Calculated properties

| Crystal | Case | Theory | Remark | net per-cycle Ir growth at 200 °C [atoms/nm²] |
|---|---|---|---|---|
| Ir growth on Ir(211) by thermal ALD with alternating Ir(CH2CHCHCH2)Cp and NH3 pulses | doses: 10 Pa for 2 s then 100 Pa for 10 s, with 5 s purges | a mean-field microkinetic model on optB88-vdW//rev-vdW-DF2 (worse than guessing on published processes) | this model missed its lab check; every site acts as a step edge in the model; the precursor already loosens a ligand as it lands; the model has no sink for the precursor's carbon, so any that stays limits growth; self-limited growth, with solid C favoured; not yet steady | 0.70 |